DFT results

According to optB88-vdW//rev-vdW-DF2, the H-transfer step from adsorbed CH$_2$CC to the Ru(10-11) surface, CH$_2$CC* → CHCC* + H* (remark: the same calculation in rev-vdW-DF2 missed its lab check) has an activation barrier relative to the adsorbed reactant of 0.59 eV.
At the optB88-vdW//rev-vdW-DF2 level, MoO$_2$(C$_2$H$_4$)Br* → MoO$_2$Br* + C$_2$H$_4$* on Mo(110) (remark: the same calculation in rev-vdW-DF2 missed its lab check) shows an activation barrier relative to the adsorbed reactant of 0.42 eV.